Computed values

At the r2SCAN + spin-orbit coupling level, holes in MgMoTeO6 (P21212) shows a maximum S²σ/τ at 300 K of 21 ×10¹⁰ W/(m K² s), a maximum S²σ/τ at 600 K of 27 ×10¹⁰ W/(m K² s) and a maximum S²σ/τ at 900 K of 27 ×10¹⁰ W/(m K² s).